Computed values

HSE06 (relaxed in HSE06) gives N on O's site in amorphous In-Ga-Zn oxide (In:Ga:Zn = 2:3:1) (at an O site originally bonded to Ga at 1.83 Å, In at 2.01 Å, In at 2.33 Å) (remark: a learned potential made the glass; not checked against measurements, and a related check on crystals missed; one site in one model) a transition level below conduction band (+1/0) of 1.30 eV, a transition level below conduction band (0/-1) of 1.05 eV, a transition level above valence band (+1/-1) of 1.72 eV, a transition level above valence band (+1/0) of 1.59 eV and a transition level above valence band (0/-1) of 1.85 eV.
HSE06 gives self-trapped holes (a peroxide at charge +2) in amorphous InGaZnO4 (on atoms within a few Å of an O site at the top of the valence band, originally bonded to Zn at 1.89 Å, Zn at 1.98 Å, Zn at 2.00 Å, Zn at 2.00 Å) (remark: a learned potential made the glass; not checked against measurements, and a related check on crystals missed; one site in one model) a transition level below conduction band (+2/0) of 1.56 eV and a transition level above valence band (+2/0) of 0.84 eV.